Simulation summary

With r2SCAN, we obtain for FeCoNa2O4 [No. 10] an enthalpy of formation of -1.64 eV/atom.
Calculations on LiMnVO5 [R32] with r²SCAN+U yield an enthalpy of formation of -2.15 eV/atom.
With PBE, we obtain for Ga2BeRu2Nd [No. 123] an enthalpy of formation of -0.43 eV/atom.
Calculations on Ni2Co2CeSi [No. 65] with r2SCAN yield an enthalpy of formation of -0.40 eV/atom.
With PBE, we obtain for Lu2BaS2I4 [No. 12] an enthalpy of formation of -1.66 eV/atom.
Calculations on RhAgCs2Cl6 [No. 225] with r2SCAN yield an enthalpy of formation of -1.45 eV/atom.
With r²SCAN+rVV10, we obtain for Tl2BO4F [No. 164] an enthalpy of formation of -1.27 eV/atom.
Calculations on K2Cr3SbO8 [P-1] with r²SCAN+U yield an enthalpy of formation of -2.17 eV/atom.
Calculations on LiKSe [No. 129] with r2SCAN yield an enthalpy of formation of -1.41 eV/atom.
With r2SCAN, we obtain for LuTaO4 [P21/c] (no spin) an enthalpy of formation of -3.47 eV/atom.
Calculations on La4SrSb4Se [No. 139] with r2SCAN yield an enthalpy of formation of -1.68 eV/atom.
Calculations on K6PBr3 [No. 148] with r2SCAN yield an enthalpy of formation of -1.26 eV/atom.
Calculations on C15 Laves phase Pt2Ba with PBE yield an enthalpy of formation of -0.77 eV/atom.
Calculations on ScLuF6 [No. 225] with HSE06 yield an enthalpy of formation of -4.21 eV/atom.
With r2SCAN, we obtain for Ru3KO6 [No. 2] an enthalpy of formation of -1.25 eV/atom.
With r²SCAN+rVV10, we obtain for PbCdPo2 [No. 156] an enthalpy of formation of -0.28 eV/atom.